DFT results

[DFT (r2SCAN)] FeCo8Ir2 [#12]: net magnetic moment μ = 1.76 μB per atom
[DFT (r2SCAN)] Ag5Pb2O6 [#162]: silver 4d occupation number per atom = 9.8, Ag 4d-band center vs. EF (occupied states) = -3.95 eV, lead 6s occupation number per atom = 1.1, Pb 6s-band center vs. EF (occupied states) = -8.26 eV, lead 6p occupation number per atom = 0.9, Pb 6p-band center vs. EF (occupied states) = -5.27 eV
[DFT (r2SCAN)] La4Ag [#87]: calculated electronic band gap = 0.00 eV
[DFT (r2SCAN)] Y8Rh5C12 [C2/m]: plasma frequency = 2.27 eV, rms electron group velocity at EF = 3.92 ×10⁵ m/s, bulk resistivity × electron mean free path = 39.9 ×10⁻¹⁶ Ω m², ħω_p,min = 1.50 eV, highest plasma frequency ωp in any direction = 2.82 eV, product of bulk resistivity and mean free path (ρ0λ) along the optimal axis = 27.2 ×10⁻¹⁶ Ω m²
[DFT (r2SCAN)] LiNbSiO5 [#15]: average electron effective mass = 1.40 mₑ
[DFT (r2SCAN)] ordered HfGa0.5Al1.5 [#166]: Im ε_inter at ħω = 0.5 eV = 56, Im ε_inter at ħω = 0.75 eV = 40, Im ε_inter at ħω = 1 eV = 34, Im ε_inter at ħω = 1.25 eV = 30, Im ε_inter at ħω = 1.5 eV = 36, Im ε_inter at ħω = 2 eV = 33
[DFT (r2SCAN)] C6H4N4O2Zn [P212121]: non-SOC r2SCAN band gap = 3.34 eV
[DFT (r2SCAN)] LaRh2In2 [P4/nmm]: worst-axis ρ0λ = 31.5 ×10⁻¹⁶ Ω m²